According to r2SCAN+U+rVV10, CoInTeO5 (space group P-1) has a volume of 12.2 A^3/atom.